## CaSrSn<sub>2</sub>O<sub>6</sub> in P4/mmm, at a pressure of 1.5 GPa
AM05 results
remark: doubtful
hole effective mass (harmonic mean over directions): 1.027 m_0

## ordered Hf<sub>0.5</sub>Ti<sub>0.5</sub>O<sub>2</sub> in I-4m2, +0.5% equibiaxial strain in (110)
RPBE results
remark: doubtful
hole effective mass (harmonic mean over directions): 2.804 m_0

## CsPbCl<sub>2</sub>Br perovskite in P4/mmm, -3% strain along the [100] axis, no transverse cell relaxation
SCAN results
hole effective mass (harmonic mean over directions): 0.161 m_0

## SiO<sub>2</sub> in Cc, -3% uniaxial deformation along [100]
PBE+D3 results
remark: doubtful
hole effective mass (harmonic mean over directions): 3.284 m_0

## ZnSiN<sub>2</sub> in P3m1
revPBE results
hole effective mass (harmonic mean over directions): 0.582 m_0
polycrystalline shear modulus in the Voigt-Reuss-Hill approximation: 84.60 GPa
isotropic Young's modulus in the Voigt–Reuss–Hill (VRH) scheme: 214.7 GPa
elastic constant C<sub>11</sub>: 282.1 GPa
elastic constant C<sub>12</sub>: 108.6 GPa

## cubic perovskite AlBiO<sub>3</sub>
AM05 results
remark: doubtful
hole effective mass (harmonic mean over directions): 1.211 m_0

## ordered AlSe<sub>0.75</sub>S<sub>0.25</sub> in P3m1
GGA-PBE results
hole effective mass (harmonic mean over directions): 0.465 m_0

## Nb<sub>2</sub>O<sub>5</sub> in Pmmn
AM05 results
hole effective mass (harmonic mean over directions): 1.989 m_0